Simulation summary

* Pb2Pd3Ge (R-3m): DFT (PBE) formation energy -0.26 eV/atom